Simulation summary

K2HgSiS3Se [Cm]; MACE-MPA-0 (machine-learned potential) (remark: without LO-TO splitting); top zone-centre optical mode: 470 cm^-1
tetragonal Pb5SSe3Te [No. 107]; DFT (PBEsol) (remark: without LO-TO splitting); top zone-centre optical mode: 191 cm^-1